{"formula": "Al2GaP3", "sg": "Cmc2_1", "xc": "r²SCAN", "cell parameter a [Å]": 3.859, "unit cell dimension b [Å]": 20.05, "c-axis length [Å]": 6.350, "crystallographic density D_x [g/cm^3]": 2.929, "average distance from each atom to its closest neighbor [Å]": 2.366}
{"formula": "Ga2Ni3W", "sg": "P4/mmm", "xc": "GGA-PBEsol", "remark": "without LO-TO splitting", "highest phonon wavenumber at q = 0 (without LO–TO splitting) [cm-1]": 242}
{"formula": "Cu2S2Se2SiZn", "sg": "Fmm2", "case": "(001) biaxial strain, ε = -1%", "xc": "r²SCAN+D4", "calculated smallest valence-to-conduction band gap at the same k-point [eV]": 1.255}
{"formula": "AgMgRuSi", "sg": "F-43m", "xc": "r²SCAN", "electron-phonon resistivity at 300 K [μΩ·cm]": 20}
{"formula": "TaNiSi", "sg": "C2/m", "xc": "GGA-PBEsol", "ΔE_f [eV atom⁻¹]": -0.7}
{"formula": "BaCaSn2Te4", "sg": "P2/m", "xc": "PET-OMAD-S (machine-learned potential)", "Voigt–Reuss–Hill shear modulus [GPa]": 22.35, "Hill Young's modulus E_H [GPa]": 56.73, "Hill-averaged Poisson ratio": 0.269, "isotropic aggregate V_P [km/s]": 3.553, "polycrystalline transverse sound velocity [km/s]": 1.997, "θ_D^el [K]": 203.7}
{"formula": "Cd2GeP4Sn", "sg": "I-4", "case": "(100) biaxial strain, ε = +2.4%", "xc": "MACE-MPA-0+D3(BJ) (machine-learned potential)", "lowest zone-center optical phonon frequency (negative if imaginary) [cm-1]": 50.93}
{"formula": "pyrite-type zinc peroxide", "xc": "SCAN+rVV10", "ΔE_f [eV atom⁻¹]": -1.0, "observed": "formation enthalpy = -300 kJ/mol, or -1.04 eV/atom"}